Calculations on Hf4Ti4BiAsSb2 [Amm2] with HSE03 (remark: doubtful: the cell and its end members may not have kept one structure) yield a mixing energy relative to Hf2Ti2BiSb and Hf2Ti2AsSb in the I4mm structure of 26.92 meV atom⁻¹.